## CuSbSe (Pmn21), (100) surface, 3.8 Å film
DFT-r2SCAN results
surface energy σ: 0.38 J m-2

## Cd$_2$HgS$_3$ (Cmc2$_1$), (100) face, 12.4 Å slab
Stillinger-Weber (force field) results
surface energy σ: 0.92 J m-2

## Ca$_2$ZnNAs (P2$_1$/m), (010) face, 5.7 Å slab
DFT-r2SCAN results
surface energy σ: 1.14 J m-2

## Ag$_3$ZnIn$_8$ (Pm$\bar{3}$m), (111) face, 7.5 Å slab
PET-OMat-S (machine-learned potential) results
surface energy σ: 0.43 J m-2

## In4AlSb5 (I-4m2), (100) surface, 4.6 Å film
DFT-PBEsol results
surface energy σ: 0.40 J m-2

## CoGe$_2$ (cobalt digermanide) (C2/m), (100) face, 3.6 Å slab
DFT-r2SCAN results
surface energy σ: 1.11 J m-2

## Ba$_2$In$_6$Sn (P$\bar{3}$m1), (11$\bar{2}$0) face, 13.5 Å slab
PET-OMat-S (machine-learned potential) results
surface energy σ: 0.43 J m-2

## Ti$_3$Zn$_2$Ga (Cmmm), (100) face, 4.0 Å slab
MACE-MPA-0 (machine-learned potential) results
surface energy σ: 1.50 J m-2